When the (11-20) facet of H1 S1 Sc1 (#187) (8.7 Å slab) is calculated with HSE03, the ionisation energy is 5.6 eV.